DFT results

PET-MAD-S 1.6 (machine-learned potential) gives ordered Al2Se1.5S0.5Te (C2) (remark: doubtful: this method may have relaxed the cell to another structure than the given one) a lowest zone-center optical phonon frequency (negative if imaginary) of -28.18 1/cm.
optB88-vdW gives S2Sn (R-3m) a lowest zone-center optical phonon frequency (negative if imaginary) of 26.20 1/cm.
PET-OMAD-S (machine-learned potential) predicts that MoSiTa (P-62m) has a lowest zone-center optical phonon frequency (negative if imaginary) of 85.28 1/cm.
rVV10 gives AgAuBr2Cl2 (P-1) (ε_biax = -1.5% in the (001) plane) a lowest zone-center optical phonon frequency (negative if imaginary) of 26.27 1/cm.